DFT results

| Compound | Space group | System | Method | Remark | Result |
|---|---|---|---|---|---|
| ordered Ge0.25Si0.75 | P-4m2 | Pb_{Ge}, atomically ordered alloy, each species in equilibrium with its pure elemental phase | r2SCAN with HSE06 band edges | not checked against measurements | defect formation energy with E_F halfway between the VBM and CBM 1.30 eV; q minimizing the formation energy E_f(q) at E_F = E_g/2 above the VBM 0.00 e |
| ZnTe | F-43m | P_{Te}, chemical potentials referenced to the elemental phases | rev-vdW-DF2 with HSE06 band edges | not checked against measurements | defect formation energy with E_F halfway between the VBM and CBM 0.22 eV; q minimizing the formation energy E_f(q) at E_F = E_g/2 above the VBM -1 e |
| MgAl2O4 spinel | Fd-3m | interstitial N, with the pure elements as reservoirs | r2SCAN with HSE06 band edges | a lower state may be missing; not checked against measurements | defect formation energy with E_F halfway between the VBM and CBM 5.89 eV; q minimizing the formation energy E_f(q) at E_F = E_g/2 above the VBM 0.00 e |
| ordered In0.75Al0.25As | P-43m | Si_{i}, atomically ordered alloy, each species in equilibrium with its pure elemental phase | r2SCAN+rVV10 with HSE06 band edges | a lower state may be missing; not checked against measurements | defect formation energy with E_F halfway between the VBM and CBM 2.74 eV; q minimizing the formation energy E_f(q) at E_F = E_g/2 above the VBM 2 e |
| sphalerite ZnSe | - | Au_{Zn}, chemical potentials referenced to the elemental phases | HSE06 | not checked against measurements | defect formation energy with E_F halfway between the VBM and CBM 2.42 eV; q minimizing the formation energy E_f(q) at E_F = E_g/2 above the VBM -1 e; formation energy in the +1 charge state with the Fermi level at the valence band maximum 2.66 eV; formation energy in the 0 charge state with the Fermi level at the valence band maximum 2.83 eV; formation energy in the -1 charge state with the Fermi level at the valence band maximum 3.63 eV |
| tetragonal TiPbO3 | P4mm | Cu_{i}, chemical potentials referenced to the elemental phases | HSE06 | a lower state may be missing; not checked against measurements | defect formation energy with E_F halfway between the VBM and CBM 1.74 eV; q minimizing the formation energy E_f(q) at E_F = E_g/2 above the VBM 2 e; formation energy in the +3 charge state with the Fermi level at the valence band maximum -1.62 eV; formation energy in the +2 charge state with the Fermi level at the valence band maximum -1.40 eV; formation energy in the +1 charge state with the Fermi level at the valence band maximum 0.39 eV |
| rhombohedral GeTe | - | C_{Te}, chemical potentials referenced to the elemental phases | HSE06 | not checked against measurements | defect formation energy with E_F halfway between the VBM and CBM 3.09 eV; q minimizing the formation energy E_f(q) at E_F = E_g/2 above the VBM -2 e; formation energy in the -2 charge state with the Fermi level at the valence band maximum 3.81 eV |
| 2H-WS2 | P6_3/mmc | C_{i}, chemical potentials referenced to the elemental phases | HSE06 | a lower state may be missing; not checked against measurements | defect formation energy with E_F halfway between the VBM and CBM 3.87 eV; q minimizing the formation energy E_f(q) at E_F = E_g/2 above the VBM -1 e; formation energy in the 0 charge state with the Fermi level at the valence band maximum 3.98 eV; formation energy in the -1 charge state with the Fermi level at the valence band maximum 4.66 eV; formation energy in the -2 charge state with the Fermi level at the valence band maximum 5.90 eV |
| InAl7N8 | Cm | Ta on Al's site, an ordered alloy, on the 4b site with 4 N neighbours at a mean 1.90 Å, with the pure elements as reservoirs | r2SCAN with HSE06 band edges | not checked against measurements | defect formation energy with E_F halfway between the VBM and CBM 1.56 eV; q minimizing the formation energy E_f(q) at E_F = E_g/2 above the VBM 2 e |
| zinc-blende GeSi | F-43m | Au on Ge's site, with the pure elements as reservoirs | HSE06 | not checked against measurements | defect formation energy with E_F halfway between the VBM and CBM 1.73 eV; q minimizing the formation energy E_f(q) at E_F = E_g/2 above the VBM -1 e; formation energy in the +1 charge state with the Fermi level at the valence band maximum 1.64 eV; formation energy in the 0 charge state with the Fermi level at the valence band maximum 1.79 eV; formation energy in the -1 charge state with the Fermi level at the valence band maximum 2.27 eV; formation energy in the -2 charge state with the Fermi level at the valence band maximum 3.21 eV |
| HfO2 | Pca21 | K on Hf's site, with the pure elements as reservoirs | r2SCAN with HSE06 band edges | not converged with the cell's size; not checked against measurements | defect formation energy with E_F halfway between the VBM and CBM 7.99 eV; q minimizing the formation energy E_f(q) at E_F = E_g/2 above the VBM -3 e |
| wurtzite CdS | - | Mo_{i}, chemical potentials referenced to the elemental phases | HSE06 | a lower state may be missing; a hybrid suits this metal reservoir poorly; not checked against measurements | defect formation energy with E_F halfway between the VBM and CBM 2.50 eV; q minimizing the formation energy E_f(q) at E_F = E_g/2 above the VBM 3 e; formation energy in the +3 charge state with the Fermi level at the valence band maximum -0.84 eV; formation energy in the +2 charge state with the Fermi level at the valence band maximum 0.36 eV; formation energy in the +1 charge state with the Fermi level at the valence band maximum 2.23 eV; formation energy in the 0 charge state with the Fermi level at the valence band maximum 4.44 eV |
| GaInZnO4 | R3m | Li_{Zn}, chemical potentials referenced to the elemental phases | r2SCAN with HSE06 band edges | not checked against measurements | defect formation energy with E_F halfway between the VBM and CBM 0.75 eV; q minimizing the formation energy E_f(q) at E_F = E_g/2 above the VBM -1 e |
| diamond cubic Si | Fd-3m | interstitial Ni, with the pure elements as reservoirs | r2SCAN with HSE06 band edges | a lower state may be missing | defect formation energy with E_F halfway between the VBM and CBM 0.76 eV; q minimizing the formation energy E_f(q) at E_F = E_g/2 above the VBM 0.00 e |
| 2H-MoTe2 | - | Bi_{Te}, chemical potentials referenced to the elemental phases | HSE06 | not checked against measurements | defect formation energy with E_F halfway between the VBM and CBM 1.23 eV; q minimizing the formation energy E_f(q) at E_F = E_g/2 above the VBM -1 e; formation energy in the 0 charge state with the Fermi level at the valence band maximum 1.67 eV; formation energy in the -1 charge state with the Fermi level at the valence band maximum 1.83 eV |
| ordered Hf0.5Zr0.5O2 | P2_1 | N_{i}, atomically ordered alloy, each species in equilibrium with its pure elemental phase | rev-vdW-DF2 with HSE06 band edges | a lower state may be missing; not checked against measurements | defect formation energy with E_F halfway between the VBM and CBM 4.14 eV; q minimizing the formation energy E_f(q) at E_F = E_g/2 above the VBM -1 e |
| Te-I | - | Br_{Te}, chemical potentials referenced to the elemental phases | rev-vdW-DF2 with HSE06 band edges | an unsure finite-size correction; not checked against measurements | defect formation energy with E_F halfway between the VBM and CBM -0.01 eV; q minimizing the formation energy E_f(q) at E_F = E_g/2 above the VBM 1 e |
| 2H-MoS2 | P6_3/mmc | B_{Mo}, chemical potentials referenced to the elemental phases | r2SCAN+rVV10 with HSE06 band edges | not checked against measurements | defect formation energy with E_F halfway between the VBM and CBM 5.06 eV; q minimizing the formation energy E_f(q) at E_F = E_g/2 above the VBM -1 e |
| 3C-GaP | - | F_{i}, chemical potentials referenced to the elemental phases | r2SCAN with HSE06 band edges | a lower state may be missing; not checked against measurements | defect formation energy with E_F halfway between the VBM and CBM -2.01 eV; q minimizing the formation energy E_f(q) at E_F = E_g/2 above the VBM -1 e |
| beta-Ga2O3 | C2/m | Rh on Ga's site, on the 4i site with 6 O neighbours at a mean 2.00 Å, with the pure elements as reservoirs | HSE06 | a hybrid suits this metal reservoir poorly; not checked against measurements | defect formation energy with E_F halfway between the VBM and CBM 2.54 eV; q minimizing the formation energy E_f(q) at E_F = E_g/2 above the VBM 0.00 e; formation energy in the +2 charge state with the Fermi level at the valence band maximum 0.69 eV; formation energy in the +1 charge state with the Fermi level at the valence band maximum 1.01 eV; formation energy in the 0 charge state with the Fermi level at the valence band maximum 2.54 eV |
| ordered Ga0.125Al0.875N | Cm | Na_{i}, atomically ordered alloy, each species in equilibrium with its pure elemental phase | rev-vdW-DF2 with HSE06 band edges | a lower state may be missing; not checked against measurements | defect formation energy with E_F halfway between the VBM and CBM 4.51 eV; q minimizing the formation energy E_f(q) at E_F = E_g/2 above the VBM 1 e |
| monoclinic ZrO2 | - | Co_{i}, chemical potentials referenced to the elemental phases | r2SCAN with HSE06 band edges | a lower state may be missing; not checked against measurements | defect formation energy with E_F halfway between the VBM and CBM 1.41 eV; q minimizing the formation energy E_f(q) at E_F = E_g/2 above the VBM 2 e |
| rutile TiO2 | - | Sc_{Ti}, chemical potentials referenced to the elemental phases | HSE06 | a hybrid suits this metal reservoir poorly; not checked against measurements | defect formation energy with E_F halfway between the VBM and CBM 0.10 eV; q minimizing the formation energy E_f(q) at E_F = E_g/2 above the VBM -1 e; formation energy in the +1 charge state with the Fermi level at the valence band maximum 1.12 eV; formation energy in the -1 charge state with the Fermi level at the valence band maximum 1.81 eV |
| Si2ON2 | Cmc2_1 | H_{i}, chemical potentials referenced to the elemental phases | rev-vdW-DF2 with HSE06 band edges | a lower state may be missing; not checked against measurements | defect formation energy with E_F halfway between the VBM and CBM 1.40 eV; q minimizing the formation energy E_f(q) at E_F = E_g/2 above the VBM 1 e |
| rutile SnO2 | - | Ni_{Sn}, chemical potentials referenced to the elemental phases | HSE06 | a hybrid suits this metal reservoir poorly; not checked against measurements | defect formation energy with E_F halfway between the VBM and CBM 4.39 eV; q minimizing the formation energy E_f(q) at E_F = E_g/2 above the VBM -1 e; formation energy in the +2 charge state with the Fermi level at the valence band maximum 3.88 eV; formation energy in the +1 charge state with the Fermi level at the valence band maximum 4.18 eV; formation energy in the 0 charge state with the Fermi level at the valence band maximum 4.57 eV; formation energy in the -1 charge state with the Fermi level at the valence band maximum 5.83 eV |
| cubic AlP | - | W_{i}, chemical potentials referenced to the elemental phases | r2SCAN with HSE06 band edges | a lower state may be missing; not checked against measurements | defect formation energy with E_F halfway between the VBM and CBM 3.86 eV; q minimizing the formation energy E_f(q) at E_F = E_g/2 above the VBM 1 e |
| alpha-TeO2 | P41212 | H on O's site, with the pure elements as reservoirs | rev-vdW-DF2 with HSE06 band edges | not checked against measurements | defect formation energy with E_F halfway between the VBM and CBM 2.48 eV; q minimizing the formation energy E_f(q) at E_F = E_g/2 above the VBM 1 e |
| zinc-blende GaSb | F-43m | W on Ga's site, with the pure elements as reservoirs | r2SCAN+rVV10 with HSE06 band edges | an unsure finite-size correction; not checked against measurements | defect formation energy with E_F halfway between the VBM and CBM 3.96 eV; q minimizing the formation energy E_f(q) at E_F = E_g/2 above the VBM 1 e |
| BN | F-43m | F_{N}, chemical potentials referenced to the elemental phases | r2SCAN with HSE06 band edges | not checked against measurements | defect formation energy with E_F halfway between the VBM and CBM 3.49 eV; q minimizing the formation energy E_f(q) at E_F = E_g/2 above the VBM 2 e |
| orthorhombic GeSe | - | P_{Se}, chemical potentials referenced to the elemental phases | r2SCAN+rVV10 with HSE06 band edges | not checked against measurements | defect formation energy with E_F halfway between the VBM and CBM 0.84 eV; q minimizing the formation energy E_f(q) at E_F = E_g/2 above the VBM -1 e |
| zinc blende BP | F-43m | Ga_{B}, chemical potentials referenced to the elemental phases | HSE06 | not checked against measurements | defect formation energy with E_F halfway between the VBM and CBM 2.04 eV; q minimizing the formation energy E_f(q) at E_F = E_g/2 above the VBM 0.00 e; formation energy in the 0 charge state with the Fermi level at the valence band maximum 2.04 eV |
| TiZrPb2O6 | R3m | Ga_{Zr}, chemical potentials referenced to the elemental phases | r2SCAN with HSE06 band edges | not checked against measurements | defect formation energy with E_F halfway between the VBM and CBM 5.23 eV; q minimizing the formation energy E_f(q) at E_F = E_g/2 above the VBM -1 e |